With DFT-PBEsol, we obtain for Bi incorporated on the Se sublattice in orthorhombic Sn<sub>2</sub>S<sub>3</sub>Se (Ima2, No. 46) (substitution level 1/4) (remark: doubtful: it includes the strain energy of another functional's geometry) a substitution energy E<sub>sub</sub> of 1.36 eV. Calculations on In incorporated on the Si sublattice in rhombohedral Ge<sub>3</sub>Si<sub>3</sub>N<sub>8</sub> (R3, No. 146) (substitution level 1/6) with AM05 (remark: doubtful: it includes the strain energy of another functional's geometry) yield a substitution energy E<sub>sub</sub> of 4.06 eV. Calculations on Pb substituting for Ca in rock-salt CaSe (Fm-3m) (1 in 16) with SevenNet-l3i5 (machine-learned potential) yield a substitution energy E<sub>sub</sub> of 3.08 eV. With r²SCAN+D3(BJ)-ATM, we obtain for Ti incorporated on the Hf sublattice (site 4 of 5) in trigonal Hf<sub>5</sub>NbCN<sub>5</sub> (P3m1, No. 156) (substitution level 1/15) (remark: doubtful: it includes the strain energy of another functional's geometry) a substitution energy E<sub>sub</sub> of 0.21 eV. Calculations on B incorporated on the Si sublattice (site 4 of 4) in monoclinic SnSi<sub>4</sub>C<sub>3</sub>Ge<sub>2</sub> (Cm, No. 8) (substitution level 1/12) with PBE+D3(BJ) (remark: doubtful: it includes the strain energy of another functional's geometry) yield a substitution energy E<sub>sub</sub> of -0.98 eV. With DFT-PBE, we obtain for the Br_S defect in ordered MgS0.25Se0.25Te0.5 (Amm2) (1 in every 4 substituted) (remark: doubtful: it includes the strain energy of another functional's geometry) a substitution energy E<sub>sub</sub> of 1.24 eV. With SevenNet-0 (machine-learned potential), we obtain for F incorporated on the C sublattice in rhombohedral TiTaCN (R3m, No. 160) (substitution level 1/7) a substitution energy E<sub>sub</sub> of -1.41 eV. Calculations on Hf incorporated on the Zr sublattice (next to 2 Al, 3 Pb and 6 Zr) in hexagonal Zr<sub>4</sub>AlPb (P-6m2, No. 187) (substitution level 1/24) with MACE-MPA-0 (machine-learned potential) yield a substitution energy E<sub>sub</sub> of 0.37 eV. Calculations on Al incorporated on the Si sublattice (site 2 of 2) in trigonal Pd<sub>2</sub>Si (P31m, No. 157) (substitution level 1/9) with PBE+rVV10L (remark: doubtful: it includes the strain energy of another functional's geometry) yield a substitution energy E<sub>sub</sub> of 0.07 eV. With SevenNet-0+D3(BJ) (machine-learned potential), we obtain for C incorporated on the P sublattice in trigonal Ga<sub>4</sub>PAs<sub>2</sub>Sb (P3m1, No. 156) (substitution level 1/4) a substitution energy E<sub>sub</sub> of 3.25 eV. Calculations on Au substituting for Ag in B11 TiAg (P4/nmm) (1 in 16) with WC (remark: doubtful: it includes the strain energy of another functional's geometry) yield a substitution energy E<sub>sub</sub> of -0.61 eV. Calculations on P substituting for C (site 1 of 6) in SnSi5C6 (P3m1) (1 in 18) with SevenNet-l3i5 (machine-learned potential) yield a substitution energy E<sub>sub</sub> of 0.61 eV. Calculations on Ag incorporated on the Hg sublattice (site 1 of 3) in triclinic Cd<sub>3</sub>Hg<sub>3</sub>Se<sub>2</sub>Te<sub>4</sub> (P1, No. 1) (substitution level 1/6) with DFT-r2SCAN yield a substitution energy E<sub>sub</sub> of 0.55 eV. With DFT-PBE, we obtain for Al incorporated on the Si sublattice (site 2 of 3) in monoclinic SnGe<sub>2</sub>Si<sub>3</sub>N<sub>8</sub> (Pm, No. 6) (substitution level 1/9) a substitution energy E<sub>sub</sub> of 0.55 eV. Calculations on Te incorporated on the S sublattice (site 3 of 4) in monoclinic NbMoS<sub>4</sub> (Cm, No. 8) (substitution level 1/24) with r²SCAN+rVV10 (remark: doubtful: it includes the strain energy of another functional's geometry) yield a substitution energy E<sub>sub</sub> of 1.16 eV. Calculations on Fe incorporated on the Si sublattice (site 2 of 2) in orthorhombic GeSi<sub>3</sub>O<sub>8</sub> (Immm, No. 71) (substitution level 1/9) with DFT-PBE yield a substitution energy E<sub>sub</sub> of 4.34 eV.